Computed values

r2SCAN with HSE06's shift run on amorphous As36Ge27Te37 (remark: a learned potential made the glass; this method failed a lab check: Tauc gap, between like materials) finished: theoretical band gap energy by the Tauc method = 0.564 eV
DFT (r2SCAN) run on glassy 77SnO2-23GeO2 (mol%) (remark: a learned potential made the glass) finished: static dielectric constant ε_0 = 13.8
r2SCAN with HSE06's shift run on amorphous Zr51Al30Y19 oxide (remark: a learned potential made the glass) finished: theoretical band gap energy by the Tauc method = 5.37 eV, refractive index (633 nm) = 2.014
DFT (r2SCAN) run on non-crystalline Co77Ta17Si6 (remark: a learned potential made the glass) finished: density = 10.73 g cm⁻³, mean coordination number = 12.4, mean bond length = 2.578 Å, energy of formation = 0.00182 eV/atom
r2SCAN with HSE06's shift run on amorphous Hf76Sr24 oxide (remark: a learned potential made the glass) finished: theoretical band gap energy by the Tauc method = 5.56 eV, refractive index (633 nm) = 1.987
r2SCAN+rVV10 run on glassy 52.2SnO2-24.2In2O3-23.6MgO (mol%) (remark: a learned potential made the glass) finished: density = 6.224 g cm⁻³, elastic modulus (E) = 118 GPa, average cation coordination number = 5.68, mean bond length = 2.101 Å, energy of formation = -1.94 eV/atom
DFT (r2SCAN) run on glassy 31.6La2O3-46.1HfO2-22.4TiO2 (mol%) (remark: a learned potential made the glass) finished: static dielectric constant ε_0 = 21.3
r2SCAN with HSE06's shift run on amorphous Si24Sb17Se59 (remark: a learned potential made the glass; this method failed a lab check: Tauc gap, between like materials) finished: theoretical band gap energy by the Tauc method = 1.74 eV
DFT (r2SCAN) run on glassy 42.9Al2O3-48.6MgO-8.6ZrO2 (mol%) (remark: a learned potential made the glass) finished: static dielectric constant ε_0 = 9.95
r2SCAN+rVV10 run on amorphous Si58Al42 oxide (remark: a learned potential made the glass) finished: density = 2.414 g cm⁻³, elastic modulus (E) = 80.9 GPa, average cation coordination number = 4.09, mean bond length = 1.689 Å, energy of formation = -3.02 eV/atom
DFT (r2SCAN) run on glassy Si0.51Sr0.49O1.155N0.237 (remark: a learned potential made the glass) finished: ΔE_f = -2.797 eV/atom
r2SCAN+rVV10 run on amorphous Ta84La16 oxide (remark: a learned potential made the glass) finished: density = 7.376 g cm⁻³, elastic modulus (E) = 81.7 GPa, average cation coordination number = 5.93, mean bond length = 2.072 Å, energy of formation = -3.15 eV/atom
DFT (r2SCAN) run on amorphous Hf79Al12Zr9 oxynitride with 21% N (remark: a learned potential made the glass) finished: static dielectric constant ε_0 = 22.4
r2SCAN+rVV10 run on amorphous La51Al49 oxynitride with 47% N (remark: a learned potential made the glass) finished: density = 5.126 g cm⁻³, elastic modulus (E) = 102 GPa, average cation coordination number = 5.08, mean bond length = 2.247 Å, energy of formation = -2.49 eV/atom
DFT (r2SCAN) run on glassy 40.7In2O3-51.9ZnO-7.4Al2O3 (mol%) (remark: a learned potential made the glass) finished: static dielectric constant ε_0 = 14.5
DFT (r2SCAN) run on glassy 48.1In2O3-26.7ZnO-25.2SiO2 (mol%) (remark: a learned potential made the glass) finished: static dielectric constant ε_0 = 13.1
DFT (r2SCAN) run on amorphous Hf45Si34Al11Y10 oxide (remark: a learned potential made the glass) finished: static dielectric constant ε_0 = 12.1
r2SCAN+rVV10 run on glassy Si0.7Al0.3O1.105N0.497 (remark: a learned potential made the glass) finished: density = 2.804 g cm⁻³, elastic modulus (E) = 147 GPa, average cation coordination number = 4.12, mean bond length = 1.723 Å, energy of formation = -2.36 eV/atom
DFT (r2SCAN) run on glassy 87.6HfO2-12.4Y2O3 (mol%) (remark: a learned potential made the glass) finished: static dielectric constant ε_0 = 18.2
r2SCAN+rVV10 run on amorphous Hf53Si47 oxide (remark: a learned potential made the glass) finished: density = 5.896 g cm⁻³, elastic modulus (E) = 102 GPa, average cation coordination number = 5.17, mean bond length = 1.926 Å, energy of formation = -3.32 eV/atom
r2SCAN with HSE06's shift run on amorphous As43Sb10Te30Se17 (remark: a learned potential made the glass; this method failed a lab check: Tauc gap, between like materials) finished: theoretical band gap energy by the Tauc method = 0.774 eV
r2SCAN+rVV10 run on glassy Ge20Te80 (remark: a learned potential made the glass) finished: density = 5.435 g cm⁻³, elastic modulus (E) = 19.1 GPa, mean coordination number = 2.53, mean bond length = 2.721 Å, energy of formation = 0.0788 eV/atom
DFT (r2SCAN) run on non-crystalline Co60Fe21Nb12Ta7 (remark: a learned potential made the glass) finished: density = 9.466 g cm⁻³, mean coordination number = 12.6, mean bond length = 2.606 Å, energy of formation = 0.0684 eV/atom
r2SCAN with HSE06's shift run on glassy Si0.83Zr0.17O0.24N1.173 (remark: a learned potential made the glass) finished: theoretical band gap energy by the Tauc method = 3.56 eV, refractive index (633 nm) = 2.123